Q: What does DFT (r2SCAN) give for Ir-site Mg at the [1-10] symmetric tilt Σ3 (112) grain boundary in CsCl-type IrAl (substitutional at the most compressed Ir site, one solute per 0.88 nm²) (remark: not checked against measurements)?
A: The segregation energy from a substitutional site in bulk IrAl (negative if bound) is -0.19 eV.